Calculated properties

SiSSe (Pm) by rev-vdW-DF2 → energy relative to the Pmm2 ordering -3.777 meV/atom